When a single Cr adatom on Au(100) is calculated with transition-state theory on PBEsol with r²SCAN+rVV10's prefactor (remark: the same calculation in r2SCAN+rVV10 missed its lab check on barriers; the prefactor is assumed, and may be tenfold off), the rate constant kex(25 °C) per path for exchange with a surface atom is 1.4e+07 s⁻¹, the rate constant kex(100 °C) per path for exchange with a surface atom is 1.8e+08 s⁻¹, the rate constant kex(250 °C) per path for exchange with a surface atom is 3.2e+09 s⁻¹ and the rate constant kex(400 °C) per path for exchange with a surface atom is 1.6e+10 s⁻¹.